First-principles data

compound, space group, method, calculated minimum direct band gap (G0W0+SOC) [eV], calculated G₀W₀+SOC gap difference Eg(direct) − Eg(fundamental) [eV]
LuInSe2 (lutetium indium selenide), R-3m, G0W0@r2SCAN (with r2SCAN's spin-orbit coupling added), 2.41, 1.16
KZnSb (potassium zinc antimonide), P6_3/mmc, G0W0@r2SCAN (with r2SCAN's spin-orbit coupling added), 1.30, 0.00